First-principles data

compound; space group; system; theory; Li intercalation capacity [mAh/g]
monoclinic TiV2WO10; P21; element: Li; r2SCAN+U; 54
rhombohedral Ca3MoO6; R-3c; element: Li; r2SCAN+U; 42
orthorhombic NiMoO(PO4)2; Pnma; -; r2SCAN+U; 73
Fe3CrV4O16; C2; -; r2SCAN+U; 77
orthorhombic Fe2W3O12; Pbcn; element: Li; r2SCAN+U; 62
mullite-type Bi2Fe4O9; -; -; r2SCAN+U; 67
triclinic Fe2Si4O11; P-1; element: Li; derived from the filling of voids (a learned potential's choice of filling); 66
monoclinic V5O12; P21/c; -; r2SCAN+U; 59